When Fe$_{2}$Ni$_{9}$Ge (iron nickel germanide) [P4/mmm] is calculated with LDA (remark: doubtful: it includes the strain energy of another functional's geometry), the formation energy per atom is -0.13 eV per atom.

We ran r²SCAN on Hf$_{5}$CrN$_{6}$ (hafnium chromium nitride) [C2/m] (remark: not the ground state; doubtful: it includes the strain energy of another functional's geometry) and found that its formation energy per atom is -1.69 eV per atom.

We ran r²SCAN+D3(BJ) on indium selenide bromide (InSeBr) [P3m1] and found that its formation energy per atom is -0.93 eV per atom.

We ran GGA-PBEsol on MgIrNiIn intermetallic [F$\bar{4}$3m] and found that its formation energy per atom is -0.23 eV per atom.

We ran rev-vdW-DF2 on Ge1 S1 Se1 [Pm] and found that its formation energy per atom is -0.22 eV per atom.

We ran r²SCAN+rVV10 on Mn3Sn [Fm-3m] (remark: not the ground state) and found that its formation energy per atom is 0.03 eV per atom.

We ran PET-OMat-S (machine-learned potential) on Mn5Pt [C2/m] and found that its formation energy per atom is -0.11 eV per atom.

When Gd$_{2}$Li$_{2}$In intermetallic [P4/mbm] is calculated with r²SCAN, the formation energy per atom is -0.21 eV per atom.

When Rh6Pt [C2/m] is calculated with MACE-MPA-0 (machine-learned potential), the formation energy per atom is -0.01 eV per atom.

We ran MACE-MPA-0 (machine-learned potential) on TaNbAu$_{8}$ intermetallic [P4/m] and found that its formation energy per atom is -0.02 eV per atom.

When NiIrGe$_{2}$ (nickel iridium germanide) [P2$_{1}$/m] is calculated with LDA (remark: doubtful: it includes the strain energy of another functional's geometry), the formation energy per atom is -0.23 eV per atom.

When KNp$_{2}$S$_{6}$ (potassium neptunium sulfide) [Immm] is calculated with r²SCAN-L (remark: doubtful: it includes the strain energy of another functional's geometry), the formation energy per atom is -1.46 eV per atom.

When Lu2Cu2SrPbTe6 [Amm2] is calculated with HSE, the formation energy per atom is -1.11 eV per atom.

We ran r²SCAN on TaMoIr$_{2}$Co$_{4}$ intermetallic [Amm2] and found that its formation energy per atom is -0.20 eV per atom.

When Ba2Cu2Cd2O5 [C2/m] is calculated with GGA-PBEsol, the formation energy per atom is -1.43 eV per atom.

When Ta$_{6}$MoCo$_{5}$ intermetallic [Immm] is calculated with SevenNet-0 (machine-learned potential) (remark: not the ground state), the formation energy per atom is -0.15 eV per atom.

We ran GGA-PBEsol on NbZn2Tl [P4/mmm] and found that its formation energy per atom is 0.07 eV per atom.

When Zr2MnIr2CuAl2 [P-4m2] is calculated with MACE-MPA-0 (machine-learned potential), the formation energy per atom is -0.62 eV per atom.

When NbPd$_{2}$CoSi$_{4}$ (niobium palladium cobalt silicide) [Pm] is calculated with PET-OMat-S (machine-learned potential), the formation energy per atom is -0.41 eV per atom.

When BaZrP$_{2}$ (barium zirconium phosphide) [P4/nmm] is calculated with GGA-PBEsol, the formation energy per atom is -1.14 eV per atom.

We ran MACE-MPA-0 (machine-learned potential) on Cd3 Hg3 Se2 Te4 [Cm] and found that its formation energy per atom is -0.37 eV per atom.

When CdSc$_{2}$HfO$_{6}$ (cadmium scandium hafnium oxide) [P$\bar{6}$m2] is calculated with LDA, the formation energy per atom is -3.03 eV per atom.

When SnGe4Se3Te2 [I4mm] is calculated with LDA, the formation energy per atom is -0.16 eV per atom.

When Ti3Ru5Al2 [P4/mmm] is calculated with r²SCAN, the formation energy per atom is -0.85 eV per atom.

When Ag4Ba2SrCaBi4 [C2/m] is calculated with r²SCAN, the formation energy per atom is -0.73 eV per atom.

When BaOsFeO$_{6}$ (barium osmium iron oxide) [P$\bar{3}$1m] is calculated with MS-B86bl (remark: doubtful: it includes the strain energy of another functional's geometry), the formation energy per atom is -1.35 eV per atom.

When Zr$_{4}$TaGe$_{3}$ (zirconium tantalum germanide) [I4/mcm] is calculated with r²SCAN+SOC (remark: doubtful: it includes the strain energy of another functional's geometry), the formation energy per atom is -0.79 eV per atom.

When TiNb$_{3}$Co$_{8}$Al$_{4}$ intermetallic [Pm$\bar{3}$m] is calculated with MACE-MPA-0 (machine-learned potential), the formation energy per atom is -0.46 eV per atom.

When MgHf$_{3}$Pt$_{2}$ intermetallic [P4/mmm] is calculated with HSE (remark: doubtful: it includes the strain energy of another functional's geometry), the formation energy per atom is -0.66 eV per atom.

When Pd$_{6}$PtGe$_{4}$ (palladium platinum germanide) [P3m1] is calculated with r²SCAN (remark: doubtful: it includes the strain energy of another functional's geometry), the formation energy per atom is -0.38 eV per atom.

When Al4 Br6 C1 O1 [R3m] is calculated with LDA (remark: doubtful: it includes the strain energy of another functional's geometry), the formation energy per atom is -0.81 eV per atom.

We ran TM on TiZr2S5Se [Cm] (remark: doubtful: it includes the strain energy of another functional's geometry) and found that its formation energy per atom is -1.52 eV per atom.